Simulation summary

When the band of the antisymmetric Al-N stretch of NH bonded to three Al (one mode per cell) at the reacting site before the step O-H* + HfCl4 → O-HfCl3* + HCl on AlN(10-10) surface with each top-layer Al capped by one OH and each top-layer N by one H (0.9 nm² surface cell) is calculated with rev-vdW-DF2, the average interatomic distance in the bonds that stretch is 1.898 angstrom. We ran rev-vdW-DF2//r²SCAN+rVV10 on the etch reaction SrF2(s) + NH3(g) → SrF(NH2)(g) + HF(g) of bulk SrF2 crystal (Fm-3m) (remark: only r2SCAN+rVV10 has a lab check's verdict) and found that its overall reaction energy per removed atom is 5.84 eV. When an In atom (neighbours O at 2.03, 2.22, 2.29 and 2.30 Å; nearest metal In at 3.06 Å; 3.48 Å from the defect) with the most spin in its sphere at an O vacancy holding one H (charge 0; as H on metal; the missing O was bonded to 2 In and 1 Ga; nearest metals Ga at 2.1 Å, In at 2.4 Å, In at 2.8 Å, In at 3.2 Å and In at 3.5 Å) in amorphous InGaZnO_x (In/Ga/Zn molar ratio 10/1/1) is calculated with r²SCAN (remark: not checked against measurements; a learned potential made the glass; it may ionize in a larger cell; this method's Ga and In couplings were 30 to 70% too small in two measured radicals; the isotropic part lacks core polarization; this form is never the stable one in HSE06), the ¹¹⁵In isotropic hyperfine coupling constant is 6015 MHz, the weakest principal hyperfine coupling to the indium-115 nucleus is 5930 MHz, the principal ¹¹⁵In hyperfine coupling constant of intermediate magnitude is 5936 MHz and the principal hyperfine parameter Aii of ¹¹⁵In (largest in magnitude) is 6180 MHz. When a Cl atom (bonded to Si, and to Ru of the surface; one of 2 alike) of intact adsorbed SiMeCl3 on Ru(0001) (clean surface) (coverage = 0.99/nm2) is calculated with RPBE ΔSCF on r²SCAN+rVV10 geometries (remark: its lab check passed, but had no case like this; at best metastable, as a reacted form is lower), the Cl 2p3/2 core-level binding energy relative to EF (calibrated against one experimental peak) is 200.33 eV.